Calculated properties

(211)-oriented type-I clathrate Ba4Si23 surface, outermost layer Si, subsurface BaSi3 and, on the other side, outermost layer Si, subsurface Ba2Si3 / r2SCAN / avg. surface energy γs: 0.50 J/m2 / average isotropic surface stress (positive = tensile): 1.2 N/m
(110)-oriented marcasite-type ruthenium diantimonide surface [Pnnm, orthorhombic], outermost layer Sb, subsurface Sb and 2 Ru / r2SCAN / tensile surface stress τ averaged over in-plane directions: 1.6 N/m
WOBr4 (tungsten tetrabromide oxide) [I4, tetragonal], Tb substitutional on W (Tb_W), in equilibrium with the phases into which the crystal would decompose / r²SCAN+rVV10 with HSE06 band edges (remark: further charges may be stable) / defect formation energy with EF halfway between the VBM and CBM: 4.32 eV
monoclinic Sr2ScSbO6, Sc vacancy defect (Vac_Sc) / r²SCAN with HSE06 band edges (remark: further charges may be stable) / emission FWHM at 300 K for electron capture in charge state -2: 0.72 eV
(103)-oriented Ca10Bi4O3 surface [I4/mmm, tetragonal], outermost layer CaO, subsurface Ca and Ca and, on the other side, outermost layer Bi, subsurface Ca / r²SCAN+rVV10 / avg. surface energy γs: 0.62 J/m2 / average isotropic surface stress (positive = tensile): 1.0 N/m
Sr5P8 [C2/m, monoclinic], Si substitutional on P (Si_P), site 4i at 0.45 0 0.34, in the growth that favours it most / r²SCAN+rVV10 with HSE06 band edges (remark: further charges may be stable) / defect formation energy with EF halfway between the VBM and CBM: -0.09 eV
(010)-oriented YWO4 surface [Cmmm, orthorhombic], outermost layer O, subsurface YWO2, from the bulk band edges / r²SCAN+U / IP: 6.14 eV
Mg2C [Fm-3m], C vacancy, in the growth that favours it most / r²SCAN with HSE06 band edges (remark: further charges may be stable) / defect formation energy with EF halfway between the VBM and CBM: 1.03 eV
(010)-oriented Ta3O7F surface [Cmmm, orthorhombic], outermost layer O, subsurface Ta, from the bulk band edges / HSE06 / conduction band minimum below the vacuum level: 3.51 eV
BaGa(BO3)F2 [P63/m], Ba vacancy / r²SCAN with HSE06 band edges / zero-phonon line for electron capture in charge state -1: 5.16 eV / E_rel (e⁻ capture at q = -1): 1.47 eV / average phonon energy ⟨ħω⟩ for electron trapping at a defect of charge -1: 86 meV / lower bound on the Huang–Rhys factor S for electron capture in charge state -1: 17.1 / classical energy barrier to non-radiative electron capture by the defect in charge state -1: 2.31 eV / luminescence peak if a centre of charge -1 captures an electron radiatively: 3.69 eV
BaAl2O(BO3)2 [R32], F on O's site, site 3b at 0 0 0.5 / HSE06 / (+1/-1) level relative to the valence band maximum: 5.48 eV / (+1/-1) level's depth below the conduction band minimum: 0.90 eV
(101)-oriented Ag4Bi2O5 surface [Pnna, orthorhombic], outermost layer BiO, subsurface O, from the bulk band edges / HSE06 / IP: 5.59 eV
Sr2Cr3As2O2 [I4/mmm], (114) surface, ending in half a plane of Cr over SrAs / r2SCAN / tensile surface stress τ averaged over in-plane directions: 0.2 N/m
FeSi-type RuGe, H interstitial defect (H_i), in the growth that favours it most / r²SCAN with HSE06 band edges (remark: further charges may be stable) / defect formation energy of the +1 charge state for EF at the valence band edge: 0.93 eV
K2SrIn7 [Cmcm], (100) surface, ending in K2SrIn7 over K2SrIn7 / r2SCAN / workfunction: 3.37 eV
(100)-oriented La5CuTi2O7S5 surface [Pnma, orthorhombic], outermost layer S, subsurface O / r2SCAN / outward displacement of the outermost S atoms relative to the slab centre: -0.16 Å
YScO3 [Pnma] / r2SCAN / volume per atom: 12.2 A^3/atom
(110)-oriented cubic cadmium(II) selenide surface [F-43m, cubic], outermost layer CdSe, subsurface CdSe / r²SCAN+rVV10 / specific surface energy: 0.47 J/m2
Ga4SnS7 [Pc, monoclinic], Sn vacancy defect (Vac_Sn) / r²SCAN with HSE06 band edges (remark: further charges may be stable) / unpaired electron number in the q = +2 state: 0.00 / unpaired electron number in the q = -1 state: 1 / unpaired electron number in the q = -2 state: 0.00
PdB2O4 [I-42d, tetragonal], N substitutional on O (N_O), site 16e at 0.07 0.66 0.25 / r²SCAN with HSE06 band edges / PL FWHM (300 K, hole capture, initial charge -1): 0.55 eV
orthorhombic lanthanum yttriate, O vacancy defect (Vac_O), site 8d at 0.19 0.57 0.69 / HSE06 (remark: further charges may be stable) / PL FWHM (300 K, hole capture, initial charge +1): 0.59 eV
AlN (aluminium nitride), complex formed by an Y substitutional on Al and an Y substitutional on Al (Y_Al–Y_Al) / HSE06 / Eb (Y_Al× + Y_Al• → (Y_Al-Y_Al)•, > 0 is attractive): -0.08 eV / Eb (Y_Al× + Y_Al× → (Y_Al-Y_Al)×, > 0 is attractive): -0.14 eV / Eb (Y_Al× + Y_Al× + e⁻ → (Y_Al-Y_Al)′, > 0 is attractive): -0.01 eV
MoxZr1−xS2 (x = 0.95) [R3m, rhombohedral], random alloy / r²SCAN+rVV10 / E_form: -1.01 eV per atom
(001)-oriented β-bismuth(III) fluoride surface, outermost layer 2 F, subsurface F / r2SCAN / outward displacement of the outermost F atoms relative to the slab centre: 0.12 Å
(100)-oriented Hf3SiO8 surface [P-43m, cubic], outermost layer 2 O, subsurface HfSi and, on the other side, outermost layer 2 O, subsurface 2 Hf / r2SCAN / avg. surface energy γs: 1.63 J/m2 / filled surface-state level above Ev: 0.37 eV / lowest empty surface level below the bottom of the conduction band: 0.32 eV / average isotropic surface stress (positive = tensile): 6.2 N/m
monoclinic HfO2 [P21/c], Sr on Hf's site next to Zr on Hf's site / HSE06 (remark: the host may rearrange around Sr_Hf–Zr_Hf(+2); the host may rearrange around Sr_Hf(+2)) / Eb (Sr_Hf•• + Zr_Hf× → (Sr_Hf-Zr_Hf)••, > 0 is attractive): -0.42 eV
ScPSe3S [P-1, triclinic], H interstitial defect (H_i) / HSE06 / (+1/-1) level relative to the valence band maximum: 1.42 eV / (+1/-1) level's depth below the conduction band minimum: 0.58 eV
BaHfSi3O9 [P-6c2], neutral O vacancy, site 6k at 0.42 0.28 0.25, O-rich / r2SCAN / ΔEf without atomic relaxation: 6.60 eV / variation of the total magnetic moment: 0.0 μB
(010)-oriented NdNiGa2 surface [Cmmm, orthorhombic], outermost layer Ga, subsurface Nd / r2SCAN / specific surface energy: 1.55 J/m2
MgS2O7 [P-1], Mg vacancy, site 1a at 0 0 0 / r²SCAN with HSE06 band edges (remark: further charges may be stable) / zero-phonon line for electron capture in charge state -1: 4.72 eV / E_rel (e⁻ capture at q = -1): 1.67 eV / average phonon energy ⟨ħω⟩ for electron trapping at a defect of charge -1: 101 meV / lower bound on the Huang–Rhys factor S for electron capture in charge state -1: 16.5 / classical energy barrier to non-radiative electron capture by the defect in charge state -1: 1.40 eV / luminescence peak if a centre of charge -1 captures an electron radiatively: 3.05 eV
moissanite-6H (carborundum), H interstitial defect (H_i) / r²SCAN with HSE06 band edges / (+1/-1) level relative to the valence band maximum: 1.80 eV / (+1/-1) level's depth below the conduction band minimum: 1.12 eV
(101)-oriented RhPdP surface [Pnma, orthorhombic], outermost layer Pd, subsurface P / r2SCAN / tensile surface stress τ averaged over in-plane directions: 0.8 N/m